DFT results

Experimentally, VC (Fm-3m) has a formation enthalpy of -100.9 kJ/mol (298 K).
Q: What does SevenNet-l3i5 (machine-learned potential) give for rocksalt VC (space group No. 225)?
A: The formation energy is -0.5 eV/atom.

Task: estimate the LDA result for Co<sub>2</sub>PdNi<sub>3</sub> (space group No. 156).
Answer: magnetic moment 0.9 μB/atom

Task: estimate the r²SCAN result for NaCuMnTeSe (space group No. 156) ((1+1) SL).
Answer: magnetic moment 1.0 μB/atom

Q: What does PBEsol give for ZrSnS<sub>2</sub>TeSe (space group No. 7) ((2+2) SL)?
A: The density is 5.146 g/cm³, the mean distance to the nearest neighbour is 2.611 Å, the lattice constant a is 7.596 Å, the lattice constant b is 11.15 Å, the lattice constant c is 7.322 Å and the β of the conventional cell is 90.25 °.